Crystal; Space group; Case; Method; Remark; Result
reaction GeH2(GeH3)(g) + e⁻ → GeH2(g) + GeH3⁻(g); -; -; B2GP-PLYP-D3(BJ)//ωB97X-D3(BJ); not checked against measurements; thermochemical threshold energy at 0 K 0.48 eV
hydroxylated m-ZrO2(-111) with 4.5 × 10¹⁴ bridging OH/cm²; -; reaction O-H* + MoO2Br2 → O-MoO2Br* + HBr, 1.33 nm² cell; HSE06-D3(BJ)//r2SCAN+rVV10; r2SCAN+rVV10 missed its lab check on barriers; transition-state energy (relative to the separated reactants) -2.29 eV
substitutional Ge at the Si site 4.9 Å below the Ni/Si-terminated NiSi(111) surface; -; axes b < a < c; RPBE on rescaled rev-vdW-DF2 geometries; the same calculation in rev-vdW-DF2 missed its lab check on pure metals; substitution energy (Ge taken from solid Ge, Si returned to solid Si) 0.49 eV
c-indium oxide; -; Ag-for-In substitution, on the 24d site with 6 O neighbours at a mean 2.19 Å, with the pure elements as reservoirs; HSE06 hybrid DFT; not checked against measurements; "formation energy with Fermi level in mid gap 5.29 eV; most stable charge with Fermi level in mid gap 0.00 e; formation energy with Fermi level at valence band top (charge +2) 4.42 eV; formation energy with Fermi level at valence band top (charge +1) 4.56 eV; formation energy with Fermi level at valence band top (charge 0) 5.29 eV; formation energy with Fermi level at valence band top (charge -1) 7.21 eV"
the gas-phase reaction P(NiPr2)3 → P(NHiPr)(NiPr2)2 + propene; -; -; r2SCAN-D4//PBE0-D3(BJ); not checked against measurements; reaction enthalpy at 298 K 34.5 kJ/mol
titanium monosilicide; Pnma, No. 62; interstitial Si; r2SCAN + transition-state theory with r2SCAN vibrations; this method missed its lab check on diffusion in compounds; log10 of the defect's own diffusion coefficient in cm²/s at 300 °C (along c) -15.1
zinc blende GeSi; F-43m, No. 216; interstitial Al atom, ordered model, charge +1, no free-carrier scattering; HSE06 (partly with r2SCAN force constants) + T-matrix and Boltzmann transport; "the same calculation in r2SCAN missed its lab check on dopants that give free carriers; from a small supercell, whose images affect the defect strongly; the real, disordered material conducts heat much less well"; "threshold defect concentration (lowering the lattice thermal conductivity at 300 K by 10%) 8.6e+18 cm⁻³; threshold defect concentration (lowering the lattice thermal conductivity at 300 K by 50%) 1.4e+20 cm⁻³"
gas-phase ion-pair formation e⁻ + ZrCl(OMe) → Zr(OMe)⁺ + Cl⁻ + e⁻; -; -; r2SCAN-D4//ωB97X-D3(BJ); "not checked against measurements; a ground state's spin is unsure"; thermochemical threshold energy at 0 K 7.57 eV